| Compound | Symmetry | System | Method | Remark | Result |
|---|---|---|---|---|---|
| baddeleyite (ZrO2) | - | substitutional As impurity at the O site, charge +2, spin 1/2, on the O site with 3 Zr at a mean 2.09 Å, about C1 symmetry, nucleus: Zr with 6 O at 2.05 to 2.21 Å and 1 As at 2.58 Å, 2.58 Å from the atom with the most spin | r2SCAN on HSE06 geometries | this charge is never the stable one; the isotropic part lacks core polarization; in a test radical the isotropic part was over 25% off the all-electron value | anisotropic component (A∥ − A_iso)/2 of the ⁹¹Zr hyperfine tensor -5.57 MHz |
| amorphous InGaZnO_x (In/Ga/Zn molar ratio 1/1/4) | - | Zn atom (bonded to 5 O; 3.52 Å from the defect) at interstitial H (charge -1; as H on metal; nearest metals Ga at 1.5 Å, Ga at 2.3 Å, Zn at 2.5 Å, Zn at 3.0 Å and Ga at 3.1 Å) | LAK on r2SCAN geometries | such values missed their lab check; a learned potential made the glass; usually not the lowest form at this charge | ⁶⁷Zn quadrupolar coupling constant C_Q 27.1 MHz |
| elementary step SiClF* + * → SiF* + Cl* on TaSi2(10-12) with Si termination | - | - | optB88-vdW//rev-vdW-DF2 | the same calculation in rev-vdW-DF2 missed its lab check; the saddle is mainly another motion than the bond's breaking | energy barrier for the surface reaction from the adsorbed initial state 0.33 eV |
| clean Co(0001) surface | - | full inhibitor layer of acetic acid (bound by AcOH → C2H3O2* + ½ H2), A = 1.47 nm², θ = 6.8 molecules nm⁻² | r2SCAN+rVV10 | - | electronic work function (eWF) 2.88 eV |
| fully H-covered Si(111) surface (one terminal H per first-layer Si) | - | band of the C-H stretch of CH2 bonded to C and N (the higher in wavenumber of 2 such; 3 modes per cell) at the reacting site after the step Si-H* + Hf(NEtMe)4 → Si-Hf(NEtMe)3* + HNEtMe, 1.2 nm² surface cell | DFT-PBEsol | not checked against measurements; the product may have lower forms; rough, from few k-points | absolute IR intensity A per cell (E ∥ surface, both directions summed) 27 km/mol |
| gas-phase dissociative ionization e⁻ + ZrCl2(OEt) → ZrCl(OEt)⁺ + Cl + 2 e⁻ | - | - | r2SCAN-D4//ωB97X-D3(BJ) | not checked against measurements | thermodynamic threshold energy at 0 K 11.71 eV |
| substitutional Cu on the Hf site in amorphous Hf41Si11N48 | - | mean of the per-site values | PBEsol on r2SCAN geometries | not checked against measurements; a learned potential made the glass | substitutional formation energy referenced to bulk Cu and bulk Hf 3.20 eV |
| diamond-cubic Ge | Fd-3m, No. 227 | substitutional Ag, net spin moment: 0 μB for charge +1, 1 μB for charge 0 | DFT-r2SCAN | the spin is unsure; depends on the cell's size; such energies were too low in their lab check | vertical emission energy for radiative capture of an electron by the defect in charge state +1 0.38 eV; vertical photoionization energy for electron emission from charge state 0 0.43 eV; vertical photoionization energy for hole emission from charge state +1 0.07 eV |
| displacement of one H2O from [Cu(H2O)6]²⁺(aq) by CH3O3S⁻(aq) to form [Cu(CH3O3S)(H2O)5]⁺(aq) | - | ligand, in any protonation state: methanesulfonate | LC-ωPBE-D3(BJ)/SMD//B3LYP-D4 with no outer waters | the same calculation in ωB97M-V/SMD missed its lab check; the method's mean absolute error on like measurements is 8.8 log units | base-10 logarithm of the binding constant K at 25 °C 2.7 |
| bixbyite In2O3 | Ia-3, No. 206 | substitutional Fe impurity at the In site, on In bonded to 6 O at 2.19 Å on average, magnetization 4 μB per cell at charge +1 and 5 μB per cell at charge 0 | DFT-r2SCAN | from an extrapolated curve; such values missed their lab check | structural relaxation energy of the q = +1 state from the atomic positions of the q = 0 state 0.76 eV; mean number of phonons emitted (Huang–Rhys factor) on relaxing in charge state +1 from the charge 0 geometry 18 |
| amorphous SiO2 (densified) | - | one CO2 molecule, at one cell's bottleneck, in a ring of 9 Si and 9 O atoms, centred 1.87 Å from the nearest atom of the undisturbed glass, closest contact O to O 2.25 Å, at the transition state | r2SCAN+rVV10 | the glass is a bond-switching model | guest harm. vib. freq. (highest, glass fixed) 2450 cm⁻¹; 2nd largest harmonic wavenumber of the guest species with the host immobilized 1380 cm⁻¹; 3rd highest harmonic frequency from the guest-only partial Hessian 620 cm⁻¹; ω_harm of the guest (4th highest mode, fixed host) 560 cm⁻¹; ω_harm of the guest (5th highest mode, fixed host) 360 cm⁻¹; ω_harm of the guest (6th highest mode, fixed host) 280 cm⁻¹ |
| polar orthorhombic (Pca21) Hf0.5Zr0.5O2 with Ce on 18.8% of the cation sites | - | stress-free, one quasi-random Hf13Zr13Ce6O64 cell, single domain, axis 1 the long one and 3 along the polarization as counted from fluorite | DFT-HSE06 | not checked against measurements | piezoelectric charge coefficient (d33) -1.5 pm/V; piezoelectric charge coefficient (d31) -3.4 pm/V; piezoelectric charge coefficient (d32) -1.9 pm/V; piezoelectric charge coefficient (d15) -3.1 pm/V; piezoelectric charge coefficient (d24) 7.5 pm/V; effective thin-film piezoelectric constant d33,f, clamped in plane, along c -3.09 pm/V |